Calculated properties

PET-MAD-S 1.6 (machine-learned potential) gives Cs2PbSnBr4Cl2 (I4/mmm) (remark: doubtful: the cell and its end members may not have kept one structure) a Cs2PbSnBr6–Cs2PbSnCl6 mixing energy (Fm-3m endmembers as reference) of 1.660 meV per atom.